DFT results

monoclinic IrRhPt10 in No. 12 was studied in PBEsol (remark: without LO-TO splitting), where its highest-frequency Γ mode without LO–TO splitting equals 211 cm^-1.
H2P2ZrO6 in P-3m1 was studied in rVV10 (remark: without LO-TO splitting), where its highest-frequency Γ mode without LO–TO splitting equals 2457 cm^-1.
Within PBEsol, tetragonal Cs2TeO4 in No. 139 (remark: doubtful: it relaxed to a cell whose proportions differ from the given one's by over 8%; without LO-TO splitting) is found to have a highest-frequency Γ mode without LO–TO splitting of 709 cm^-1.
Within r2SCAN, BaSrB2O5 in P1 (remark: without LO-TO splitting) is found to have a highest-frequency Γ mode without LO–TO splitting of 1367 cm^-1.